Simulation summary

| Formula | System | Method | Remark | Result |
|---|---|---|---|---|
| H2O on non-crystalline HfO2 with 6.7 F per nm² | molecular adsorption, coverage 0.84 nm⁻² | rev-vdW-DF2//r²SCAN+rVV10 | not checked against measurements; one small patch, and a learned potential made the glass; the surface is metastable, as it has a lower form; a bond of the surface opens | E_ads (negative for stable adsorption) -1.19 eV |
| Au single atom on free-standing 1L h-BN with a four-atom vacancy cluster (one N plus three neighbours) whose 6 rim atoms are substituted by O | saddle-point geometry for through-sheet diffusion | r²SCAN+rVV10 | - | out-of-plane distance from the centre plane of the sheet 0.02 Å; Au Bader charge 0.01 e; site-projected moment of Au (Hirshfeld scheme) 0.65 μ_B; total magnetization 1 μ_B; closest Au–O distance 2.61 Å; closest Au–B distance 2.96 Å |
| second transition state in the aqueous cleavage of the Si-F bond of Si(SiH3)3-F (a cluster model of silicon after a halogen's etch) by OH⁻ | no further explicit waters, etchant at 1 mol/L, associative path; at this point: Si-F breaks | B3LYP-D4/C-PCM | - | silicon–fluorine separation along the bond to the leaving group 2.357 Å; magnitude of the imaginary vibrational frequency 125 1/cm |
| an O vacancy near the interface of Al2O3 on cation-terminated In0.5Ga0.5As(001) | 2.0 Å into the amorphous Al2O3 from interface 1, the upper cation-terminated (001) face of In0.5Ga0.5As against Al2O3, total charge +1, reaction: H in the O vacancy → the vacancy + H on a nearby anion | HISS + transition-state theory with a kT/h prefactor | one path at one site in one model; the reactants have a lower arrangement; not checked against measurements | log10 kf (kf in s⁻¹, ZPE-corrected) at 125 °C 4.6; log10 kf (kf in s⁻¹, ZPE-corrected) at 400 °C 8.2 |
| beta-Ga2O3 | pair made of Al on the Ga site and the O self-interstitial (Al(Ga)–O(i)), charge -1, spin 1/2, on the Ga site with 6 O at a mean 2.00 Å, about C1 symmetry, nucleus: Ga with 6 O at 1.93 to 2.19 Å, 2.49 Å from the atom with the most spin | DD-PBE0 on HSE06 geometries | this charge is never the stable one; the isotropic part lacks core polarization | ⁶⁹Ga isotropic hyperfine coupling -39.0 MHz; dipolar hyperfine coupling T(⁶⁹Ga) (A∥ = A_iso + 2T) -1.14 MHz |
| aqueous conversion of [NbO(C6H5O2)(OH)2(H2O)] (distorted octahedral, singlet, ligand bound by 1 phenolic O and 1 phenolic OH, protonated at coordinated phenolic O) to [Nb(C6H4O2)(OH)3(H2O)] (octahedral, singlet, ligand bound by 2 phenolic O) | balanced by liquid water; ligand, in any protonation state: catecholate | PBE0-D3(BJ)/SMD//B3LYP-D4 with no outer waters | not checked against measurements | standard-state Gibbs free energy change (25 °C) -11.8 kJ/mol |
| dissociation of adsorbed CH3C(O)O into adsorbed CH2C(O)O and H on Ir(211) | - | rev-vdW-DF2 | - | d(C–H) at the transition state for the bond being cleaved 1.40 Å; absolute value of the transition-state imaginary frequency, frozen slab 573 1/cm; net atomic Bader charges summed over the adsorbate in the transition state -0.59 e; zero-point energy correction to the forward activation energy -0.15 eV |
| Si-I | substitutional Se (Se(Si)), total magnetic moment 1 μB for q = +1 and 0 μB for q = 0 | hybrid DFT (HSE06) | such values missed their lab check | PL band width W(0 K) for electron capture by the +1 state 0.06 eV; luminescence band width at 0 K for capture of a hole by the defect with charge 0 0.06 eV |
| polar orthorhombic (Pca21) HfO2 with Sr on 6.25% of the cation sites and compensating vacancies on 3.12% of the O sites | stress-free, one quasi-random Hf30Sr2O62 cell | DFT (r2SCAN) | - | direction-averaged clamped-strain static permittivity 22.0; static dielectric tensor component ε11 at fixed strain, with 1 along the long axis a 20.3; ε22(0), electronic plus ionic, at fixed strain 22.4; static dielectric constant parallel to the polarization axis c at constant strain 23.2 |
| van der Waals stack of 5 MoS2 monolayers arranged as AbA BaB AbA BaB AbA | registry given bottom first, anions in caps | rev-vdW-DF2 with spin-orbit coupling | not checked against measurements | VBM at Γ relative to the vacuum level above -5.550 eV; fraction of the VBM probability density in layer 1 from the bottom 6 %; fraction of the VBM probability density in layer 2 from the bottom 26 %; fraction of the VBM probability density in layer 3 from the bottom 38 %; fraction of the VBM probability density in layer 4 from the bottom 26 %; fraction of the VBM probability density in layer 5 from the bottom 6 % |
| a-InGaZnO4 | Zn atom (bonded to 4 O; 3.53 Å from the defect) at an O vacancy holding two H (charge 0; as two H on metals; the missing O was bonded to 2 In and 1 Ga; nearest metals In at 2.0 Å, Ga at 2.0 Å, In at 2.9 Å, Ga at 3.6 Å and Ga at 3.9 Å) | LAK on r²SCAN geometries | such values missed their lab check; a learned potential made the glass; includes a lasting rearrangement of the glass | QCC C_Q for Zn-67 21.0 MHz |
| Al(CH3CH(CH2)CH3)2(N(CH3)2) adsorbed on Al/Sc-terminated Al3Sc(111) | - | detailed balance with unit sticking on rev-vdW-DF2 | this method missed its lab check on binding energies | base-10 logarithm of the desorption rate constant in s⁻¹ at 200 °C -1.1; base-10 logarithm of the desorption rate constant in s⁻¹ at 300 °C 2.5; base-10 logarithm of the desorption rate constant in s⁻¹ at 400 °C 5.1 |